DFT results

crystal & space group & theory & result \\
\hline
K4PaU3Se8 & R-3m & r²SCAN+rVV10 & magnetic moment at the Pa site 1.30 μB; magnetic moment at the U site 2.65 μB \\
potassium sulfide (K$_{2}$S) & #194 & r²SCAN+rVV10 & average electron effective mass 0.34 m_e \\
Ge2 Mg2 Ni1 Pd1 & #72 & r²SCAN & reflectivity (450 nm) 35 %; reflectivity (550 nm) 50 %; reflectivity (633 nm) 51 %; reflectivity (650 nm) 51 % \\
Ni2 Sr2 Zn1 & #166 & r²SCAN+rVV10 & Sr-site V$_{zz}$ -3.58 ×10²¹ V/m²; asymmetry parameter of the electric field gradient at Sr 0.00; unsigned quadrupole coupling constant (QCC) of Sr 26.4 MHz; highest NQR transition frequency for Sr 4.40 MHz; Ni-site V$_{zz}$ 4.15 ×10²¹ V/m²; asymmetry parameter of the electric field gradient at Ni 0.00 \\
Cu1 Sc1 Si2 & #63 & r²SCAN & mean Sc Bader volume 11.5 Å³; mean Cu Bader volume 13.6 Å³; mean Si Bader volume 18.2 Å³ \\
Ba2Ni3 & P-3m1 & r²SCAN+rVV10 & Ba 5p orbital occupancy per atom 6.0; DOS-weighted average of E − E$_{F}$ over occupied Ba 5p states -14.15 eV; Ni 3d orbital occupancy per atom 9.0; DOS-weighted average of E − E$_{F}$ over occupied Ni 3d states -1.78 eV \\
Li2MgMn3O8 & P4332 & r²SCAN+U & m*$_{DOS}$ (electrons) 1.6 m_e; effective density of states in the conduction band at room temperature 5.1e+19 cm^-3; ΔE to next CB (same spin) 0.00 eV; opposite-spin CB edge relative to the overall CB minimum 0.52 eV; effective mass of holes 13 m_e; valence-band density-of-states effective mass 11 m_e \\
Sc5HfN5 & C2/m & r²SCAN & imaginary part of the interband dielectric function at 3 eV 2.8; imaginary part of the interband dielectric function at 5 eV 5.4 \\
Ag3 Ba1 Ga2 & #12 & r²SCAN & ε′(633 nm) -12; ε$_{2}$ at 633 nm 13 \\
Al3 C1 Nb3 & #227 & r²SCAN & shear modulus G 119 GPa; Young's modulus 296 GPa; Poisson's ratio ν 0.24; density ρ 6.01 g/cm3; inverse volume compressibility 188 GPa; universal anisotropy 0.02 \\
Ag1 Pd4 S1 & #15 & r²SCAN & volume-normalized absorption cross section of a small nanosphere in water (400–700 nm) 17 μm²/μm³; volume-normalized absorption cross section of a small nanosphere in water (700–1350 nm) 6.0 μm²/μm³ \\
AgCd2GaSe4 & I-42m & r²SCAN+rVV10 & band gap pressure coefficient 40.8 meV/GPa; calculated change in band gap per unit volumetric strain -2.32 eV; calculated slope of the minimum direct gap vs. ln(V/V$_{0}$) -2.32 eV; inverse volume compressibility 57.0 GPa \\
Cu1 O8 Tc2 Tl1 & #12 & r²SCAN & m$_{h}$* along b 1.8 m_e; hole mass along an axis tilted 15° from [101] 2.0 m_e; hole mass along an axis tilted 19° from [10$\bar{1}$] 8.0 m_e \\
Ca2 S3 Sn1 & #71 & r²SCAN & bulk modulus 60 GPa \\
LiTlHgF6 & P-31c & r²SCAN & effective mass of conduction electrons within the a–b plane 0.49 m_e; effective electron mass in the c direction 0.51 m_e \\
CoP2O7 & P-1 & r²SCAN+U & hole mass along an axis tilted 11° from [011] 4.4 m_e; hole mass 15° off the bc-plane normal 7.8 m_e \\
zinc gallium selenide (ZnGa$_{2}$Se$_{4}$) & #111 & r²SCAN & nearest-neighbour Ga–Se distance 2.43 angstrom; nearest-neighbour Zn–Se distance 2.46 angstrom \\
Ge3 Se1 Te2 & #164 & GW (G0W0@HSE06) & calculated band gap 0.41 eV \\
B1 Ir1 Rh2 Sc1 & #123 & r²SCAN & mean Bader effective charge Q$_{B}$ of Sc 1.72 e; mean Bader effective charge Q$_{B}$ of Rh -0.46 e; mean Bader effective charge Q$_{B}$ of Ir -0.82 e; mean Bader effective charge Q$_{B}$ of B 0.03 e \\
Co4 La11 Mg9 & #65 & r²SCAN & enthalpy of formation -0.05 eV atom⁻¹ \\
Hf3 N4 Sr1 & #194 & r²SCAN & density of states at the Fermi level 0.20 per eV per atom \\
I2 Ir1 Th2 & #12 & r²SCAN+rVV10 & I 5p orbital occupancy per atom 5.2; DOS-weighted average of E − E$_{F}$ over occupied I 5p states -3.81 eV \\
ScZrCu2 & P4/mmm & r²SCAN & volume per atom 17.1 Å3/atom \\
F1 P1 S3 & #7 & r²SCAN + SOC & magnitude of the valence-band spin splitting 3 meV; spin-orbit-induced spin splitting in the conduction band 1 meV \\